{"formula": "BaCa₂(AsO₄)₂", "sg": "#148", "case": "wavelength: 589", "xc": "HSE06 with independent particles, at 589 nm", "sub-direct-gap refractive index at 589 nm calculated with the HSE06 hybrid functional": 1.77, "HSE06 birefringence at 589 nm (if below the direct band gap)": 0.002}